DFT results

Within r2SCAN molecular dynamics, one impact of a neutral 25 eV He atom on clean (100) surface of tungsten (normally incident, aimed 1.08 Å from a top-layer W atom and 1.44 Å from one 1.5 Å deep, substrate temperature 0 K, depths relative to the highest substrate atom, negative above it) (remark: one trajectory, not a mean) is found to have a rise in potential energy 12.4 fs into the simulation of 6.42 eV, a rise in potential energy 15.1 fs into the simulation of 15.68 eV, a rise in potential energy 19.1 fs into the simulation of 17.62 eV, a rise in potential energy 20.6 fs into the simulation of 9.25 eV, a rise in potential energy 28.7 fs into the simulation of 10.41 eV and a rise in potential energy 33.5 fs into the simulation of 1.61 eV.